{"compound": "Pd₂Ni₂PtZr", "space_group": "Imm2", "method": "HSE06", "remark": "doubtful: the cell and its end members may not have kept one structure", "energy of mixing ΔE_mix (reference states: ZrPtNi₄ and ZrPtPd₄, both in space group F4̄3m) [meV/atom]": 6.946}